Simulation summary

We ran PBE+D3(BJ) on Na3Ba3BiP2 (space group P-6) and found that its E_form is -0.8 eV per atom.
We ran PET-OMat-S (machine-learned potential) on the V_{Si}[0] defect (site 3 of 3) in SnSiGe2 (space group P1, triclinic) (24-atom cell, from the pure elements) and found that its E_form is 1.2 eV.